Calculated properties

Compound & Symmetry & Case & Method & Remark & Result \\
\hline
hydroxylated α-cristobalite SiO$_{2}$(101) with 4.9 single silanols per nm² & - & reaction O-H* + Co(EtCp)2 → O-Co(EtCp)* + EtCpH (first ligand exchange), 1.63 nm² surface cell & transition-state theory on rev-vdW-DF2//r²SCAN+rVV10 & r2SCAN+rVV10 missed its lab check on barriers; a spin crossing wasn't calculated; the products lie above the transition state & base-10 logarithm of the rate constant (s⁻¹) at 100 °C, with the adsorbed state as the initial state -3.5; base-10 logarithm of the rate constant (s⁻¹) at 200 °C, with the adsorbed state as the initial state -0.1; base-10 logarithm of the rate constant (s⁻¹) at 300 °C, with the adsorbed state as the initial state 2.1; base-10 logarithm of the rate constant (s⁻¹) at 400 °C, with the adsorbed state as the initial state 3.7 \\
amorphous gallium-zinc oxide (1:2 Ga:Zn) & - & Zn atom (neighbours O at 1.89, 1.98 and 1.99 Å; nearest metal Zn at 2.72 Å; 2.09 Å from the defect) at an O vacancy (charge +2; the missing O was bonded to 1 Ga and 3 Zn; nearest metals Zn at 2.1 Å, Ga at 2.3 Å, Zn at 2.5 Å, Zn at 2.7 Å and Zn at 2.9 Å) & LAK on r²SCAN geometries & such values missed their lab check; a learned potential made the glass; includes a lasting rearrangement of the glass & ⁶⁷Zn NMR quadrupolar coupling parameter C_Q 39.8 MHz; quadrupolar asymmetry 0.58 \\
polar orthorhombic (Pca21) HfO$_{2}$ with Sc on 12.5% of the cation sites and compensating vacancies on 3.12% of the O sites & - & one Hf$_{28}$Sc$_{4}$O$_{62}$ quasi-random supercell as a single-domain (001) film, equibiaxial strain of 0%, Voigt axes set with 1 on the long axis and 3 on the polarization vector counted from the fluorite structure & r2SCAN & not checked against measurements & elastic stiffness C$_{44}$ 81 GPa; elastic stiffness C$_{55}$ 72 GPa; elastic stiffness C$_{66}$ 110 GPa \\
gallium and lutetium co-doped zinc blende AlN, 8.33 at.% Ga and 8.33 at.% Lu on the cation sublattice & - & zero stress, one Al$_{40}$Ga$_{4}$Lu$_{4}$N$_{48}$ special quasirandom structure (SQS) & LDA & not checked against measurements & energy difference from the wurtzite phase, E − E$_{wurtzite}$ 48.4 meV per formula unit \\
MFM capacitor at V = 0 (film: Pca21 ZrO$_{2}$ (111), both electrodes: Ru (0001)) & - & 10 cation planes thick, hcp Ru strained to fit the film, abrupt single-domain model, polarization counted from cubic fluorite, at the interface that the polarization points toward & r²SCAN+rVV10 & not checked against measurements & distance between the film's outermost cation plane and the first electrode plane 2.80 Å; first-layer buckling of the electrode 0.15 Å; areal Bader charge density of the nearer half of the electrode -0.71 e/nm²; average net Bader charge of the outermost O in the film -1.28 e; height of the film's outermost O atom relative to its last cation plane 0.80 Å \\
a free-standing (001) film of 6 cation layers cut from monoclinic (P21/c) HfO2 & - & 2×1 cell, bare, doped with 2 Nd for Hf and 1 O vacancy per 53 Å² cell, dopants in the outermost cation layer & r²SCAN+rVV10 & not checked against measurements; includes a lasting rearrangement of the host & mean effective coordination number (ECoN) of Nd 4.65; average Nd–ligand distance in the first coordination shell 2.329 Å; average Bader charge of Nd 2.16 e; min. Nd–Nd pair distance 4.57 Å; min. V_O–Nd spacing 2.28 Å; average change in host bond vectors far from the dopant sites 0.03 Å \\
reaction SiH4* → SiH3* + H* on Si-terminated PtSi(011) (axes b < a < c) precovered with 3.8 CH3 per nm² & - & surface cell area 1.58 nm² & optB88-vdW//rev-vdW-DF2 & not checked against measurements & reaction energy with each species adsorbed separately -1.17 eV \\
parallel bilayer of CdI2-type ZnBr2 on GaSe in AbbA CaB stacking & - & stacking sequence read from the bottom up, capital letters denote anions, lattice-matched by strain & optB86b-vdW & not checked against measurements & potential step (top vacuum minus bottom vacuum) 95.1 mV; interlayer shear frequency ω$_{S}$ in the rigid-layer model 13.1 cm⁻¹; ω$_{LBM}$ (rigid layers) 26.2 cm⁻¹ \\
Co on Hf's site in free-standing monolayer 1T-HfSe2 & - & - & r²SCAN+rVV10 & depends on the cell's size; a carrier spreads over the cell; a lower bound, as the guest's own compounds aren't counted; not checked against measurements & E$_{f}$(q = 0), Hf-rich, μ_Co = μ(hcp Co) 4.83 eV; E$_{f}$(q = 0), Se-rich, μ_Co = μ(hcp Co) 0.43 eV \\
Al$_{2}$O$_{3}$/In$_{0.5}$Ga$_{0.5}$As(110) with As_Ga near the interface & - & depth 0.9 Å into In$_{0.5}$Ga$_{0.5}$As from interface 2 (bottom In$_{0.5}$Ga$_{0.5}$As(110)/Al$_{2}$O$_{3}$ interface), bonded to 3 As and 1 O & r2SCAN & one site in one model; shallow levels aren't counted & charge state stable throughout the band gap of In$_{0.5}$Ga$_{0.5}$As 0.00 e \\
Co (cobalt) & P6$_{3}$/mmc, hexagonal & (0001) cleavage with Bi replacing Co atoms at the fracture plane, Bi coverage 4.78 atoms nm⁻² or 1 per 4 primitive 1×1 cells, no net cell charge, cleavage through a 1.98 Å interlayer gap & PBEsol & not checked against measurements & change in the work of rigid separation from the pure host value, per bismuth atom -1.98 eV; maximum traction under rigid separation 26.5 GPa; relative change in cohesive strength (peak traction) vs. the pure crystal -26.9 % \\
Cl on O's site in amorphous In-Zn oxide (In:Zn = 1:2) & - & - & DD-PBE0 & a learned potential made the glass; not checked against measurements; the sites that gave a value needn't be typical; some of the neutral vacancies are shallow in r2SCAN, and may ionise in a larger cell & standard deviation over sites of the Fermi level, counted upwards from the conduction band minimum, at which the ion takes two electrons and parts into a neutral O vacancy and a distant ion (charge +1) 0.19 eV \\
amorphous gallium-zinc oxide (5:1 Ga:Zn) & - & O atom (bonded to 2 Ga and 1 Zn at 1.83 to 2.05 Å) (the lower in coupling of 2 such), quenched sample no. 4, free of defects & r²SCAN with semicore states & such values missed their lab check; a learned potential made the glass & ¹⁷O quadrupolar coupling constant C_Q 4.85 MHz \\
tetragonal Hf$_{0.5}$Zr$_{0.5}$O$_{2}$:Ba,W (P42/nmc, 6.25% Ba and 6.25% W relative to all cations) & - & zero stress, one Hf$_{14}$Zr$_{14}$Ba$_{2}$W$_{2}$O$_{64}$ special quasirandom structure (SQS) & r2SCAN & not checked against measurements; the tetragonal cell is distorted, and is tetragonal only on average & pseudocubic short-axis length 5.151 Å; intermediate pseudocubic lattice parameter 5.166 Å; pseudocubic long-axis length 5.240 Å \\
rhodium deposition on Rh(211) via successive Rh(EtCp)(chd) and H$_{2}$ thermal ALD half-cycles & - & doses: 10 Pa for 2 s then 100 Pa for 10 s, with 5 s purges, chd: 1,3-cyclohexadiene & a mean-field microkinetic model on r²SCAN+rVV10//rev-vdW-DF2 (worse than guessing on published processes) & this model missed its lab check; every site acts as a step edge in the model; the precursor already loosens a ligand as it lands; the model has no sink for the precursor's carbon, so any that stays limits growth; the slab's lower magnetic state isn't used; self-limited growth & net Rh gain per ALD cycle at a substrate temperature of 400 °C 1.7 atoms/nm² \\
a-Al$_{2}$O$_{3}$/β-Ga$_{2}$O$_{3}$($\bar{2}$01) & - & O atom (bonded to 1 H at 0.97 Å and 3 Ga at 2.04 to 2.17 Å; bonded to the added H; 0.7 Å into the β-Ga2O3 from the interface) at interstitial H (charge +1; 0.1 Å into the amorphous Al2O3 from the interface) in a stack & HSE06 ΔSCF & atoms' shifts narrowly missed their lab check; one small model of the interface; the glass has partly ordered & total O 1s core-level shift referenced to the mean line of defect-free β-Ga$_{2}$O$_{3}$ 2.39 eV \\
amorphous indium-zinc oxide (5:1 In:Zn) & - & O atom (neighbours In at 2.09 Å (which has 5 O), In at 2.13 Å (5 O), In at 2.20 Å (6 O), In at 2.28 Å (5 O)), pristine structure from quench run 2, 1 eV line broadening, absolute energy scale set by the measured peak of ZnO & r²SCAN with a full core hole & not checked against measurements; a learned potential made the glass & O K-edge absorption cross section at the 1st of 2 peaks 1.09 Mb; X-ray absorption cross-section σ at the 2nd of 2 O K-edge peaks 0.91 Mb \\
a-InGaZnO$_{4}$ with OH coverage of 6.9 nm⁻² & - & Cl atom (in Cl2Zr; bonded to Zr) of the adsorbed product of the step O-H* + O-ZrCl3* → (O)2ZrCl2* + HCl (earlier: ZrCl4 binds at O-H and loses Cl as HCl), adsorption density 0.86 nm⁻² & r²SCAN+rVV10 & one small patch, and a learned potential made the glass; the surface is metastable, as it has a lower form; the product may have lower forms & Cl-Zr bond distance 2.38 Å; z − z(top heavy atom of the adsorbate-free surface) 2.7 Å \\
a-InGaZnO (In:Ga:Zn = 2:1:1) & - & O atom (bonded to 2 In and 2 Zn; 3.86 Å from the defect) at interstitial H (charge +1; as a hydroxyl; nearest metals Zn at 2.5 Å, In at 2.6 Å, Zn at 2.7 Å, Ga at 2.9 Å and Zn at 2.9 Å) & HSE06 on r²SCAN geometries & such values missed their lab check; a learned potential made the glass; includes a lasting rearrangement of the glass & ¹⁷O quadrupolar coupling constant C_Q 3.30 MHz \\
a-InGaZnO (In:Ga:Zn = 2:1:3) & - & O atom (bonded to 3 In and 1 Ga; 2.88 Å from the defect) at an O vacancy holding two H (charge 0; as two H on metals; the missing O was bonded to 3 In and 1 Zn; nearest metals In at 2.0 Å, In at 2.1 Å, Zn at 2.5 Å, In at 2.6 Å and Zn at 3.2 Å) & LAK on r²SCAN geometries & such values missed their lab check; a learned potential made the glass & ¹⁷O quadrupolar coupling constant C_Q 3.26 MHz \\
wurtzite gallium nitride & - & Ca substitutional on Ga, charge 0, spin 1/2, about Cs symmetry, nucleus: Ga with 4 N at 1.92 to 1.98 Å, 1.98 Å from the atom with the most spin & PBEsol on HSE06 geometries & - & ⁶⁹Ga quadrupole coupling constant 16.5 MHz; Voronoi atomic spin population ρ 0.000 electrons \\
NiAl & Pm-3m & Cl-O pair (Cl on Ni's site and O off-centre on a vacant Ni site), CsCl type structure, 108-site supercell & r2SCAN & not checked against measurements; may include binding to the vacancy beside O; the two sharing one site, which wasn't tried, may be lower; the interaction reaches far, so further shells and periodic images may matter & binding energy (most stable structure identified, positive for attraction and negative for repulsion) 0.684 eV \\
cubic indium oxide & - & Tc substitutional on In, charge +1, spin 3/2, on the In site with 6 O at a mean 2.18 Å, about S6 symmetry, nucleus: O with 4 In at 2.15 to 2.20 Å, 4.51 Å from the atom with the most spin, mean of 6 alike & PBEsol on HSE06 geometries & - & ¹⁷O isotropic hyperfine coupling constant -0.62 MHz; electron–nuclear dipolar coupling constant T for ¹⁷O (A∥ = A$_{iso}$ + 2T) -0.15 MHz; C$_{Q}$(¹⁷O) 1.08 MHz; Voronoi atomic spin population ρ 0.003 electrons \\
wurtzite cadmium sulfide & P6$_{3}$mc, hexagonal & Ir substitutional on Cd & r²SCAN+rVV10 with HSE06 band edges & - & minimum stable charge state 0.00 e \\
O vacancy with added S near the amorphous HfO$_{2}$/amorphous InGa$_{3}$Zn$_{2}$O$_{8}$ interface & - & z = 0.7 Å into amorphous InGa$_{3}$Zn$_{2}$O$_{8}$, with z = 0 at interface 1 & HSE06 & one site in one model; a metastable level; the glass itself may hold the carrier; includes a wider rearrangement of the stack; this method missed its lab check & E(+5/+4) − E$_{V}$, with E$_{V}$ of amorphous InGa$_{3}$Zn$_{2}$O$_{8}$ 1.97 eV \\
hydroxylated monoclinic ZrO$_{2}$($\bar{1}$11) surface (4.5 bridging OH/nm²) & - & surface Zr atom (bonded to 6 O, and to N of the adsorbate; 1.6 Å below the adsorbate-free surface's top heavy atom) beside intact adsorbed NF3, adsorption density 0.75 nm⁻² & PBEsol ΔSCF on r²SCAN+rVV10 geometries & its lab check passed, but had no case like this; at best metastable, as a reacted form is lower; less sure for a transition metal in a compound & Zr 3d5/2 chemical shift referenced to the substrate's own Zr 3d5/2 line -0.21 eV \\
gas-phase dissociation Hf(NMe2)3(SMe)⁺ → Hf(NMe2)3⁺ + SMe & - & - & ωB97M-V//ωB97X-D3(BJ) & not checked against measurements & D(0 K) 2.12 eV \\
germanium vacancy close to the Ge(001)/Al$_{2}$O$_{3}$ interface & - & 3.3 Å into the germanium beneath its Al$_{2}$O$_{3}$-covered top (001) surface (interface 1), position bonded to 4 Ge & r2SCAN & one site in one model; includes a wider rearrangement of the stack; the defect moves or rebonds away from this site; its rebonding leaves an atom further out short of a bond; not converged with the cell's size; a charge may be bound only by the small cell; the same calculation in HSE06 missed its lab check & U_eff = E(q+1) + E(q−1) − 2E(q) at q = -1 0.02 eV \\
amorphous indium-zinc oxide (1:5 In:Zn) & - & Zn atom (bonded to 4 O; 2.92 Å from the defect) at interstitial H (charge -1; as H on metal; nearest metals In at 1.8 Å, Zn at 2.7 Å, In at 2.8 Å, Zn at 2.9 Å and Zn at 2.9 Å) & HSE06 on r²SCAN geometries & such values missed their lab check; a learned potential made the glass; usually not the lowest form at this charge; includes a lasting rearrangement of the glass & ⁶⁷Zn NMR quadrupolar coupling parameter C_Q 23.9 MHz \\
the reaction Co(iPr-amd)2* → Co(iPr-amd)* + iPr-amd* on Co/Si-terminated CoSi(100) precovered with 14.1 Si per nm² & - & 1.56 nm² cell, iPr-amd: N,N'-diisopropylacetamidinate & harmonic transition-state theory on RPBE//rev-vdW-DF2 & the barrier may be far too high, as the path may not begin at the reactant's lowest pose; the path may rise further; only an estimate, as no saddle converged; may be too fast, as any rise to the separated fragments isn't counted; may be bound too weakly, as this method favours another spin; the reactant is unbound in this method, so this means little & log10 k$_{fwd}$ (s⁻¹) at 200 °C 8.8; log10 k$_{fwd}$ (s⁻¹) at 300 °C 9.5; log10 k$_{fwd}$ (s⁻¹) at 400 °C 10.0 \\
reaction of HF$_{2}$⁻ with SiF$_{3}$-C$_{2}$H$_{5}$ in water that breaks the Si-C bond (cluster model of an as-made or post-plasma low-k film) & - & 3 additional explicit water molecules, 1 M etchant, associative mechanism & PBE0-D3(BJ)/SMD//B3LYP-D4 & this method missed its lab check & Gibbs free energy of the product complex relative to the separated reactants at 25 °C -86.8 kJ/mol \\
interstitial H in amorphous In-Sn-Zn oxide (In:Sn:Zn = 4:1:1) & - & - & HSE06 & a learned potential made the glass; not checked against measurements; some of its traps are shallow in r2SCAN, and may ionise in a larger cell & inter-site SD of the energy change on going from the hydride to a hydroxyl beside two trapped electrons at net charge -1 0.54 eV \\